* α-cristobalite SiO2(101) with 4.9 F per nm², C atom (bonded to 3 H and N; one of 8 alike) of intact adsorbed Sn(NMe2)4, coverage 0.61 per nm²: PBEsol ΔSCF on r²SCAN+rVV10 geometries (remark: not checked against measurements) C 1s core-electron binding energy shift (ΔCEBE) relative to C attached to 3 H and one N in gaseous Sn(N(CH3)2)4 0.78 eV
* surface-hydroxylated m-HfO$_{2}$(-111) (2.3 OH_t and 2.3 OH_br per nm²), C atom (in C3H8AlO2; bonded to H, O and 2 C) of the adsorbed product of the step O-AlMe(OiPr)* + H2O → O-Al(OH)(OiPr)* + CH4 (earlier: AlMe2(OiPr) monomer binds at O-H and loses Me as CH4), coverage 0.76 per nm²: PBEsol ΔSCF on r²SCAN+rVV10 geometries (remark: not checked against measurements; the product may have lower forms) C 1s XPS chemical shift vs. C bonded to H, O and 2 C in gaseous dimethylaluminium isopropoxide -0.36 eV
* amorphous Al$_{2}$O$_{3}$ surface at a coverage of 7.2 OH per nm², C atom (bonded to 3 H and C; one of 8 alike) of intact adsorbed Ti(OiPr)4, coverage 0.45 per nm²: r²SCAN ΔSCF on r²SCAN+rVV10 geometries (remark: not checked against measurements; one small patch, and a learned potential made the glass; the surface is metastable, as it has a lower form; a bond of the surface opens) core-level C 1s binding-energy shift (relative to C bonded to 3 H and C in gaseous Ti(OiPr)4) -0.03 eV, initial-state part of the C 1s shift (relative to C bonded to 3 H and C in gaseous Ti(OiPr)4) 0.60 eV, final-state (screening) part of the C 1s shift (relative to C bonded to 3 H and C in gaseous Ti(OiPr)4) -0.63 eV
* hydroxyl-covered monoclinic ZrO$_{2}$(-111) with a bridging OH density of 4.5 × 10¹⁴ cm⁻², C atom (bonded to 3 H and S) of intact adsorbed MeSO3H, coverage 0.75 per nm²: r²SCAN ΔSCF on r²SCAN+rVV10 geometries (remark: not checked against measurements; at best metastable, as a reacted form is lower; a bond of the surface opens) C 1s BE shift relative to C coordinated to 3 H and one S in methanesulfonic acid (MSA) vapor -1.66 eV, initial-state part of the C 1s shift (relative to C bonded to 3 H and S in gaseous MeSO3H) -0.57 eV, final-state (screening) part of the C 1s shift (relative to C bonded to 3 H and S in gaseous MeSO3H) -1.09 eV